First-principles data

Task: estimate the r2SCAN result for V_O containing one H in a-InGaZnO₄ (0 charge state, H–In bond lengths 1.87 Å and 2.09 Å, shortest H···O distance 2.65 Å) (remark: a learned potential made the glass).
Answer: Bader charge of H -0.44 e

Q: What does PBE0-D3(BJ)//ωB97X-D3(BJ) give for gaseous SnMe2F2 (name: difluorodimethyltin) (remark: not checked against measurements)?
A: The vertical ionization energy is 10.73 eV, the ionization energy (adiabatic) is 10.02 eV, the AEA is 0.59 eV and the VDE of the anion is 2.43 eV.

Task: estimate the r²SCAN+rVV10//rev-vdW-DF2 result for an adlayer of RuCp on Ru(10-15) (in-plane cell area 1.35 nm²) (remark: not checked against measurements).
Answer: E_f per adsorbate at 0.7 nm⁻² (average, referenced to Ru(s), CH₄(g) and H₂(g)) 4.29 eV, E_f per adsorbate at 1.5 nm⁻² (average, referenced to Ru(s), CH₄(g) and H₂(g)) 4.42 eV, E_f per adsorbate at 2.2 nm⁻² (average, referenced to Ru(s), CH₄(g) and H₂(g)) 4.51 eV, E_f per adsorbate at 3.0 nm⁻² (average, referenced to Ru(s), CH₄(g) and H₂(g)) 4.60 eV and E_f per adsorbate at 4.4 nm⁻² (average, referenced to Ru(s), CH₄(g) and H₂(g)) 5.68 eV

Task: estimate the RPBE//rev-vdW-DF2 result for MoI₂* + H* -> MoI* + HI* on Mo (321) (remark: this method puts whole depositions too far uphill).
Answer: ΔE of reaction with adsorbates at infinite separation 2.45 eV

Q: What does ωB97M-V/SMD//B3LYP-D4 give for the second transition state in the aqueous cleavage of the Y-O bond of Y(OH)2(H2O)-OSi(OH)3 (a cluster model of a silicate of Y) by HF2⁻ (3 further explicit waters, etchant at 1 mol/L, a path on which the metal first binds the new group; at this point: Y-F forms)?
A: The WBI of the Y–O bond to the leaving group is 0.63, the intrinsic atomic orbital partial charge on the central yttrium atom is 1.51 e, the leaving-oxygen IAO charge is -1.01 e and the Wiberg index of the developing Y···F bond is 0.09.

Task: estimate the TASK on r²SCAN+rVV10 geometries result for a short-circuited TiN(111)/Hf₀.₅Zr₀.₅O₂(001)/TiN(111) capacitor with a polar Pca2_1 film and Ti-terminated electrodes (single-domain ordered alloy with 8 cation layers, abrupt contacts to rock-salt TiN strained to the film's lattice, zero of polarization at cubic fluorite, polarized toward the top contact, where 1/2 N is added per outermost cation) (remark: not checked against measurements; a band edge is near the Fermi level in r2SCAN+rVV10, so carriers may spill into the film; the reference film became distorted at an interface).
Answer: change in electron barrier height at the top interface relative to the stoichiometric interface -0.36 eV

Task: estimate the LDA result for Hf₀.₅Zr₀.₅O₂ with the monoclinic P21/c structure, La acceptors on 6.25% of the cation sublattice, O-site vacancies (1.56%) providing charge compensation (Hf₁₅Zr₁₅La₂O₆₃ SQS supercell, one configuration, matched to the polar phase's (001) plane at -2% biaxial strain, own lowest-energy orientation) (remark: not checked against measurements).
Answer: average clamped static dielectric constant 18.3, static permittivity normal to the film at fixed strain, with its long axis along the film's normal and its twofold axis in the film's plane 15.9, average ion-clamped dielectric constant ε∞ 5.18, smallest principal static relative permittivity, strain-clamped 15.7, intermediate principal static dielectric constant at constant strain 19.1 and maximum principal value of the clamped static dielectric tensor (constant strain) 20.1

Task: estimate the HSE06 result for F on O's site next to a vacancy of Sn in rutile SnO2 (P42/mnm) (charge -2, spin 1/2, about C1 symmetry, nucleus: Sn with 6 O at 1.93 to 2.12 Å, 2.1 Å from the atom with the most spin) (remark: the isotropic part lacks core polarization).
Answer: A(¹¹⁹Sn) principal value (smallest in magnitude) 153 MHz, intermediate-magnitude principal value of the ¹¹⁹Sn hyperfine tensor 154 MHz and principal ¹¹⁹Sn hyperfine coupling constant of largest magnitude 172 MHz

Q: What does RPBE//rev-vdW-DF2 give for the dissociation of adsorbed RuH₂(PF₃)₂ into adsorbed RuH₂(PF₃) and adsorbed PF₃ on the Ru/Si-terminated (110) surface of CsCl-type RuSi (remark: this method puts whole depositions too far uphill)?
A: The ΔE of reaction with adsorbates at infinite separation is 0.02 eV.

Q: What does rev-vdW-DF2 give for the band of the bend of OH bonded to two Hf (the higher in wavenumber of 2 such; 2 modes per cell) at the reacting site before the step O-H* + WF6 → O-WF5* + HF on hydroxylated monoclinic HfO₂(-111) slab carrying 2.3 bridging and 2.3 terminal OH groups per square nanometer (in-plane cell area of 1.3 nm²) (remark: such values missed their lab check in r2SCAN+rVV10)?
A: The harmonic freq. (intensity-weighted avg.) is 1075 cm^-1.

Q: What does PBE0-D3(BJ)//ωB97X-D3(BJ) give for the gas-phase abstraction WH2Cp2 + H → WHCp2 + H2 (remark: the same calculation in ωB97M-V missed its lab check on transition metals' reaction enthalpies; strong spin-orbit coupling is left out)?
A: The enthalpy of reaction at 298 K is -119.0 kJ/mol.

Q: What does PBEsol give for polar orthorhombic (Pca21) Hf0.5Zr0.5O2 with N on 1.56% of the anion sites and F on 1.56% of the anion sites (stress-free, one quasi-random Hf16Zr16O62NF cell) (remark: not checked against measurements)?
A: The unit-cell edge length a is 5.243 Å, the lattice parameter b is 5.038 Å and the cell parameter c is 5.064 Å.

Q: What does PBEsol ΔSCF on r²SCAN+rVV10 geometries give for an F atom (bonded to Mo; F-Mo 1.85 Å; one of 2 alike) of intact adsorbed MoF6 on TiN(111) with a complete O monolayer at the would-be N positions and 1/3 ML of H bound to O (adsorbed at a surface density of 1.08 × 10¹⁴ per cm²) (remark: its lab check passed, but had no case like this; an idealized termination; may be in another magnetic state; a bond of the surface opens; a charge-transfer final state, so the main line may lie higher)?
A: The F 1s core-level binding energy relative to EF (calibrated against one experimental peak) is 683.71 eV.

Q: What does RPBE-D3//r²SCAN+rVV10 give for NH₃ on the clean rutile GeO₂(110) surface (0.93 intact molecules per nm²) (remark: depends on the slab's thickness)?
A: The E_slab+ads − E_slab − E_ads,free is -1.59 eV.

Task: estimate the ωB97X-D3(BJ) result for gaseous YCp2 (name: bis(cyclopentadienyl)yttrium).
Answer: Hirshfeld atomic charge of Y 0.32 e, Hirshfeld (stockholder) charge per cyclopentadienyl fragment -0.16 e, Hirshfeld spin density on Y 0.84 and Hirshfeld spin population on each cyclopentadienyl ligand 0.08

Q: What does r2SCAN give for O/PdSi(010), MnP-type substrate, one adsorbed O atom per cell (surface unit cell of area 137 Å²) (remark: not checked against measurements)?
A: The k∥-conserving fraction of electron reflection is 0.63 and the R_inter (fraction of electrons reflected into another band) is 0.50.

Task: estimate the r2SCAN result for ZrO₂:Ge in the polar orthorhombic phase at 12.5% cation substitution, the dopants filling adjacent (100) cation planes in turn (zero external stress, Zr₂₈Ge₄O₆₄ periodic cell, one domain, index 1 for the long axis and 3 for the polar axis, pointing along P relative to fluorite) (remark: not checked against measurements).
Answer: elastic tensor component C11 313 GPa, elastic tensor component C22 363 GPa, elastic tensor component C33 369 GPa, elastic tensor component C23 131 GPa, elastic tensor component C13 98 GPa and elastic tensor component C12 130 GPa

Q: What does ωB97M-V/SMD//B3LYP-D4 give for TS2 (aqueous Si–O cleavage by HF₂⁻, Si(OH)₃-OSi(OH)F₂ cluster model of SiO₂) (3 further explicit waters, etchant at 1 mol/L, associative path; at this point: Si-O breaks and H transfer)?
A: The WBI of the Si–O bond to the leaving group is 0.22, the intrinsic atomic orbital partial charge on the central silicon atom is 1.94 e and the leaving-oxygen IAO charge is -1.06 e.

Task: estimate the RPBE result for the Nb_{Mo} defect in alpha-MoSi₂ (remark: not checked against measurements).
Answer: lowest principal value of the force dipole tensor (positive when it dilates the crystal) 2.7 eV, P2, elastic dipole tensor eigenvalue with P1 ≤ P2 ≤ P3 (positive for expansion) 2.7 eV and highest principal component of the elastic dipole tensor, P_max (positive for expansion of the host) 7.4 eV

Task: estimate the r2SCAN result for an O atom (bonded to 2 In and 2 Zn; 3.87 Å from the defect) at an O vacancy holding two H (charge +2; as one H on metal and a hydroxyl; the missing O was bonded to 2 In and 1 Zn; nearest metals Zn at 1.9 Å, In at 2.0 Å, In at 2.3 Å, In at 3.2 Å and In at 3.4 Å) in amorphous In-Zn oxide (In:Zn = 1:1) (remark: such values missed their lab check; a learned potential made the glass).
Answer: ¹⁷O NMR quadrupolar coupling parameter C_Q 2.69 MHz and asymmetry ηQ of the quadrupole coupling tensor 0.39

Q: What does ωB97M-V//ωB97X-D3(BJ) give for gaseous SnH3F (name: fluorotrihydridotin)?
A: The weight of H-centered 1s orbitals in the vertical-ionization hole orbital is 52 %, the weight of F-centered 2p orbitals in the vertical-ionization hole orbital is 23 %, the weight of Sn-centered 5p orbitals in the vertical-ionization hole orbital is 21 % and the RMS radius of the vertically ionized orbital is 1.8 Å.

Task: estimate the optB88-vdW//rev-vdW-DF2 result for CH₃C(C)NC(CH₃)NC(CH₂)CH₂* → CH₃C(N)NC(CH₂)CH₂* + CH₃CC* on Cu(111) (remark: not checked against measurements).
Answer: ΔE of reaction with adsorbates at infinite separation 0.19 eV

Task: estimate the ωB97M-V//ωB97X-D3(BJ) result for dissociative electron attachment to gas-phase CHF₂CN forming CN⁻ and CHF₂ (parent molecule: difluoroacetonitrile) (remark: not checked against measurements).
Answer: thermochemical threshold at 0 K 0.88 eV

Q: What does PBE0-D3(BJ)/SMD//B3LYP-D4 give for Ge-H oxidation of the Ge model cluster GeH(GeH₃)₂-H by HO₂⁻(aq) (oxidation by a one-step mechanism, 1 mol dm⁻³ etchant, 2 explicit water molecules added) (remark: this method missed its lab check)?
A: The ΔGRC relative to isolated reactants (T = 25 °C) is 26.9 kJ/mol, the Gibbs free energy of the transition state (Ge–O and H–O formation, Ge–H and O–O cleavage) relative to the separated reactants at 25 °C is 115.0 kJ/mol and the relative free energy of the product complex (PC) at 25 °C, with the sum of the isolated reactants set to zero is -333.4 kJ/mol.